Simulation summary

Compound & Symmetry & Theory & Energy relative to the composition-weighted average of MnFeAl$_{4}$ and MnCoAl$_{4}$ in their P4/mmm forms [meV/atom] & Voigt-Reuss-Hill Poisson ratio ν$_{VRH}$ & v$_{L}$ (polycrystal) [km s⁻¹] & Shear sound speed (polycrystalline) [km s⁻¹] & θ$_{D}$ from elastic constants [K] \\
\hline
Mn$_{2}$FeCoAl$_{8}$ & I4/mmm & DFT (PBEsol) & 6.026 & 0.274 & 7.273 & 4.057 & 575.5 \\